Simulation summary

| Crystal | Case | Method | d(H–C) at the TS (bond formed) [Å] | d(Si–O) at the TS (bond formed) [Å] | Transition-state interatomic distance of the O–H bond broken in the reaction [Å] | Transition-state interatomic distance of the Si–C bond broken in the reaction [Å] | Minimum possible magnitude of the imaginary frequency at the saddle point [cm⁻¹] |
|---|---|---|---|---|---|---|---|
| SiO2(101) surface (α-cristobalite) bearing 4.9 OH/nm² as single silanols | reaction O-H* + SiMe3(OMe) → O-SiMe2(OMe)* + CH4 (first ligand exchange), periodic surface cell, 1.63 nm² | r²SCAN+rVV10 | 1.31 | 1.98 | 1.27 | 2.13 | 973 |